Calculated properties

the first transition state in the aqueous cleavage of the Si-C bond of Si(CH3)(OH)2-CH3 (a cluster model of a low-k organosilicate) by HF2⁻ (3 further explicit waters, etchant at 1 mol/L, associative path; at this point: Si-F forms) was studied in B3LYP-D4/C-PCM, where its internuclear distance of the scissile Si–C bond to the leaving group equals 1.867 Å, its imaginary frequency magnitude equals 128 cm⁻¹, its incipient Si–F bond length equals 2.205 Å and its angle between the incoming and leaving groups at the reaction center equals 84 deg.
Within DFT (r2SCAN), an O vacancy near the interface of orthorhombic HfO2(100) on amorphous SiO2 (2.1 Å deep in the a-SiO2 layer measured from interface 2, bonded to 2 Si) (remark: one site in one model; not converged with the cell's size; the same calculation in HSE06 missed its lab check) is found to have a position of the +2/0 level above the valence-band top of orthorhombic HfO2 of 0.71 eV.
Within LAK on r²SCAN geometries, an O atom (bonded to 3 Ga; to 4 Ga without the defect; 2.06 Å from the defect) at an O vacancy holding one H (charge -1; as H on metal; the missing O was bonded to 3 Ga; nearest metals Ga at 1.9 Å, Ga at 2.0 Å, Ga at 2.2 Å, Ga at 3.0 Å and Ga at 3.2 Å) in amorphous Ga2O3 (remark: such values missed their lab check; a learned potential made the glass; metals trap two of the electrons) is found to have a nuclear quadrupole coupling constant C_Q of ¹⁷O of 4.43 MHz.
Within HSE06 on r²SCAN geometries, a Ga atom (bonded to 4 O; 1.80 Å from the defect) at an O vacancy (charge +2; the missing O was bonded to 2 Ga and 1 Zn; nearest metals Ga at 1.8 Å, Zn at 1.9 Å, Ga at 2.7 Å, Ga at 2.7 Å and Ga at 3.4 Å) in amorphous In-Ga-Zn oxide (In:Ga:Zn = 2:1:1) (remark: such values missed their lab check; a learned potential made the glass) is found to have a ⁷¹Ga quadrupole coupling constant (C_Q) of 25.0 MHz.